Q: What does DFT (PBEsol) give for titanium aluminide(10-10) in #164 (5.1 Å thick film)?
A: The density of states within about 0.2 eV of the Fermi level is 1.277 states/eV per atom.

Task: estimate the DFT (PBEsol) result for bcc indium(111) (20.4 Å thick film) (remark: doubtful).
Answer: density of states within about 0.2 eV of the Fermi level 0.445 states/eV per atom